[MACE-MPA-0 (machine-learned potential)] Na3As-type Rb3Sb: frequency of the lowest Γ-point optical mode (negative values denote imaginary frequencies) = 27.58 cm^-1